When the reaction Al(hfac)(CH3)2* → Al(hfac)(CH3)* + CH3* on Rh(100) (hfac: hexafluoroacetylacetonate) is calculated with optB88-vdW//rev-vdW-DF2 (remark: this method puts whole depositions too far uphill), the ΔEr (each adsorbed species calculated separately) is -0.70 eV.
We ran rev-vdW-DF2//r²SCAN+rVV10 on the ligand transfer F* + HI → I* + HF, which hands I to a top Sc atom (originally bonded to 5 F) on ScF3(100) at its fivefold site (1.62 nm² cell) (remark: not checked against measurements) and found that its ΔE (separated reactants → separated products) is 0.13 eV, its ΔE_rxn (separated reactants → adsorbed products, before desorption) is -0.08 eV and its desorption energy of the volatile product is 0.22 eV.
When the elementary step CH3CH2OH* → CH2CH2OH* + H* on PF3-covered Ir(111) with 2.9 preadsorbed PF3 per nm² (1.03 nm² cell) is calculated with rev-vdW-DF2 (remark: not checked against measurements), the ΔEr (each adsorbed species calculated separately) is -0.15 eV.
We ran PBE0-D3(BJ) on r²SCAN+rVV10 geometries on the reaction Si-C + H2S → Si-SH + H-C of one molecule with one Si-C bond in OSG network (SiCOH) of composition Si32C16O48H32 whose bridging units are 25% CH2 (mean over 3 typical bonds) (remark: the same calculation in r2SCAN+rVV10 missed its lab check on reaction energies; the glass is a bond-switching model) and found that its energy change on reaction, starting from the free gas and the gas-free glass (negative when favoured) is 0.48 eV.
When the reaction CH3C(CH2)NCHCH* → CH2C(CH2)NCHCH* + H* on Ni/Si-terminated NiSi(010) (axes b < a < c) is calculated with r²SCAN+rVV10//rev-vdW-DF2 (remark: not checked against measurements), the ΔEr (each adsorbed species calculated separately) is -0.30 eV.
We ran rev-vdW-DF2//r²SCAN+rVV10 on the etch step (*Si)2(*SiH)SiH + F2(g) → (*Si)(*SiH)SiHF + *SiF (F2 breaking the Si-Si back bond; doped with As; As in place of a subsurface Si, two bonds from the site) on (100) silicon with a 2×1 dimer reconstruction and every dimer atom singly H-terminated (1.18 nm² cell) (remark: not checked against measurements; a state is metallic, and so sensitive to the k-mesh; for very heavy doping, and the dopant's effect is uncertain by about 0.1 eV) and found that its energy of the product state with respect to the non-interacting reactants is -6.47 eV.
When CCHN(ads) → CHC(ads) + N(ads) on CoSi2(110) with mixed Co/Si termination is calculated with rev-vdW-DF2 (remark: not checked against measurements), the ΔEr (each adsorbed species calculated separately) is 0.66 eV.
When the reaction O-H* + O-Co(iPr-amd)* → (O)2Co* + HiPr-amd (later ligand exchange; following O-H* + Co(iPr-amd)2 → O-Co(iPr-amd)* + HiPr-amd; the grafted Co is bonded to one O of the surface; iPr-amd = N,N'-diisopropylacetamidinato) on a-SiO2 surface, OH coverage 4.1 nm⁻² (1.45 nm² cell) is calculated with rev-vdW-DF2//r²SCAN+rVV10 (remark: not checked against measurements; its electronic state is in doubt; may be largely strain; one patch of a glass that a learned potential made; the initial surface has a lower form; the reference surface isn't in its lowest form), the reaction energy to the separated products is 1.41 eV and the reaction energy, final state = products on the surface before desorption is -0.66 eV.
When the reaction Ru(chd)(CO)3* → Ru(cyclo[CH2CHCHCHCHCH])(CO)3* + H* on Ru/Si-terminated CsCl-type RuSi(110) (chd: 1,3-cyclohexadiene) is calculated with rev-vdW-DF2 (remark: this method puts whole depositions too far uphill; an adsorbate's ring lies on the surface, and has nearly left its metal), the ΔEr (each adsorbed species calculated separately) is 0.03 eV.
When the etch step *Zn + *SH + HI(g) → *Zn-I + H2S(g) (HI turning SH into H2S) on zinc-blende ZnS(110), one H2S per outermost Zn, one in three present as SH + H (1.22 nm² cell) is calculated with HSE06-D3(BJ)//r²SCAN+rVV10 (remark: not checked against measurements), the ΔE (separated reactants → separated products) is -0.79 eV, the ΔE (separated reactants → separated products, best site) is -0.81 eV and the ΔE_rxn (separated reactants → adsorbed products, before desorption) is -0.32 eV.
When the reaction Zr-O + H2 → Zr-H + H-O of one molecule with one Zr-O bond in Zr2Al2O7 in non-crystalline form (at one 2.21 Å bond picked as typical, with the attacked Zr bonded to 7 O, and the leaving O to 2 Al and 1 Zr at angles of 97° and 139° to the bond) is calculated with r²SCAN on r²SCAN+rVV10 geometries (remark: the same calculation in r2SCAN+rVV10 missed its lab check on reaction energies; a learned potential made the glass; other bonds change too; the search is unsure in glasses with a metal; the attacked bond doesn't fully break), the energy change on reaction, starting from the free gas and the gas-free glass (negative when favoured) is 2.14 eV.
When the reaction Ge2H6(g) + Cl* → GeH3* + GeH3Cl(g) (exchange with a surface group; the two bonds swap partners) at a surface Sn atom next to Ge on Ge(001)-(2×1):Cl (2.56 nm² cell) is calculated with ωB97M-V//r²SCAN+rVV10 (remark: not checked against measurements; other bonds change too), the energy of the separated products relative to the separated reactants is -0.44 eV, the ΔE_rxn from the separated reactants to the adsorbed products, prior to desorption is -0.74 eV and the desorption energy of the gas-phase product is 0.30 eV.
When CH3 ligand loss (Al(Me-amd)(CH3)* → Al(Me-amd)* + CH3*) on RuAl(110) with mixed Al/Ru termination (Me-amd: N,N'-dimethylacetamidinate) is calculated with rev-vdW-DF2 (remark: this method puts whole depositions too far uphill), the ΔEr (each adsorbed species calculated separately) is 0.00 eV.
We ran rev-vdW-DF2 on r²SCAN+rVV10 geometries on the reaction Si-N + HCl → Si-Cl + H-N of one molecule with one Si-N bond in Si4O5N2 in non-crystalline form (at one 1.73 Å bond picked as typical, with the attacked Si bonded to 2 O and 2 N, and the leaving N to 3 Si at angles of 123° and 125° to the bond) (remark: the same calculation in r2SCAN+rVV10 missed its lab check on reaction energies; a learned potential made the glass; the attacked bond doesn't fully break) and found that its energy change on reaction, starting from the free gas and the gas-free glass (negative when favoured) is 0.33 eV.
We ran rev-vdW-DF2 on the reaction Ti(CH3CH(CH3)O)4* + H* → Ti(CH3CH(CH3)O)3* + CH3CH(CH3)OH* on Si-terminated C54-TiSi2(111) (remark: this method puts whole depositions too far uphill) and found that its ΔEr (each adsorbed species calculated separately) is 0.78 eV.
We ran r²SCAN+rVV10//rev-vdW-DF2 on the ALD surface step N2H4* + Cl* → NH2NH* + HCl* on Ru(0001) with 5.9 nm⁻² of preadsorbed Cl (1.02 nm² cell) (remark: not checked against measurements) and found that its ΔEr (each adsorbed species calculated separately) is 1.05 eV.
When the reaction InCl3(g) → InCl2* + Cl* (dissociative adsorption; the two halves go to neighbouring atoms of two dimers in one row) at whichever two nearby dimer atoms give the lowest path (bare Ge and bare Ge) on clean Ge(001) 2×1 (2.56 nm² cell) is calculated with r²SCAN+rVV10 (remark: not checked against measurements; a state with two lone dangling bonds may have a lower, spin-polarized form; other bonds change too), the overall reaction energy, from the separated reactants to the product is -2.70 eV.
When the reaction Cu(dmap)2* → Cu(dmap)* + dmap* on Al/Cu-terminated η2-CuAl(001) (axes b < c < a) (dmap: 1-dimethylamino-2-propoxide) is calculated with r²SCAN+rVV10//rev-vdW-DF2 (remark: this method puts whole depositions too far uphill), the ΔEr (each adsorbed species calculated separately) is -0.54 eV.
We ran rev-vdW-DF2 on HN(CH3)2_ads → N(CH3)2_ads + H_ads on aluminum-terminated NiAl(100) (remark: not checked against measurements) and found that its ΔEr (each adsorbed species calculated separately) is -0.61 eV.
When the reaction Al(CH3CH(CH2)CH3)(CH3)* → Al(CH3CH(CH2)CH3)* + CH3* on Al-terminated D023-ZrAl3(110) is calculated with RPBE//rev-vdW-DF2 (remark: this method puts whole depositions too far uphill), the ΔEr (each adsorbed species calculated separately) is -0.22 eV.
We ran RPBE//r²SCAN+rVV10 on the ligand transfer F* + SiHCl(CH3)2 → Cl* + SiHF(CH3)2, which hands Cl to a top Pb atom (originally bonded to 7 F) on β-PbF2 (111) surface (1.35 nm² cell) (remark: not checked against measurements; may include a rearrangement of the surface) and found that its ΔE_rxn (separated reactants → adsorbed products, before desorption) is 0.08 eV.
We ran optB88-vdW//rev-vdW-DF2 on N2H4* dissociation to 2 NH2* on the Mo(110) surface covered with 7.1 CO per nm² (1.12 nm² cell) (remark: not checked against measurements) and found that its ΔEr (each adsorbed species calculated separately) is -2.30 eV.
When Ni2Al3(10-11), Al-terminated: cyclo[CCCHCHCH]* → CHCHCHCC* is calculated with optB88-vdW//rev-vdW-DF2 (remark: not checked against measurements), the ΔEr (each adsorbed species calculated separately) is 0.51 eV.
When the reaction HiPr-amd* → iPr-amd* + H* on Al/Cu-terminated θ-CuAl2(101) (HiPr-amd: N,N'-diisopropylacetamidine, iPr-amd: N,N'-diisopropylacetamidinate) is calculated with RPBE//rev-vdW-DF2 (remark: not checked against measurements), the ΔEr (each adsorbed species calculated separately) is 0.06 eV.
When the reaction CH2OH* → CHOH* + H* on Si-terminated ZrSi2(021) (axes c < a < b) is calculated with optB88-vdW//rev-vdW-DF2 (remark: not checked against measurements), the ΔEr (each adsorbed species calculated separately) is 0.46 eV.
When the reaction HfCp(NH)Cl3* → HfCp(NH)Cl2* + Cl* on Hf/N-terminated HfN(100) is calculated with optB88-vdW//rev-vdW-DF2 (remark: this method puts whole depositions too far uphill), the ΔEr (each adsorbed species calculated separately) is 0.03 eV.
When TiCl* dissociation to Ti* + Cl* at the Si/Ti-terminated Ti5Si3(0001) surface is calculated with optB88-vdW//rev-vdW-DF2 (remark: this method puts whole depositions too far uphill; the program warned about an electronic state), the ΔEr (each adsorbed species calculated separately) is -0.36 eV.
We ran HSE06-D3(BJ)//r²SCAN+rVV10 on the etch step (*Si)GeCl3 + *Ge-Cl → *Si + *Ge + GeCl4(g) (GeCl4 leaving, with a neighbour's Cl; once the site has reacted with 2 Cl2) on Si0.5Ge0.5(100)(2×1) with two Cl per dimer (one on each atom) (at the Ge that starts bonded to Cl at 2.18, Cl at 2.18, Cl at 2.19, Cl at 2.78 and Si at 2.53 Å, whose 2.53 Å bond breaks, 1.22 nm² cell) (remark: not checked against measurements; includes the strain of a crowded layer; may include the relief of strain in an etched pit; one random arrangement of the alloy) and found that its energy of reaction to the adsorbed products, before desorption is -0.72 eV.
When the etch step *AlF + *O + HF(g) + HF(g) → *AlF-F + *O-H + HF(g), where F is shared with Al (HF splitting its H-F bond over AlF and O, with a second HF as the proton's relay) on α-Al2O3(1-102) fluorinated to 8.2 terminal F and 8.2 bridging F per nm² (at a site with one Al that starts bonded to O at 1.83, O at 1.85, O at 1.88, O at 1.94, O at 2.00 and F at 1.93 Å, 1.22 nm² cell) is calculated with rev-vdW-DF2//r²SCAN+rVV10 (remark: not checked against measurements; other bonds change too; the product isn't quite the equation's; the surface is metastable, as it has a lower form), the ΔE_rxn with reactants and products at infinite separation is -0.98 eV, the ΔE (separated reactants → adsorbed products) is -1.90 eV and the desorption energy E_des of the volatile product is 0.92 eV.
We ran r²SCAN+rVV10//rev-vdW-DF2 on SiH4* + Cl* → SiH3* + HCl* on Si-terminated Mo5Si3(110) (remark: not checked against measurements) and found that its ΔEr (each adsorbed species calculated separately) is 1.32 eV.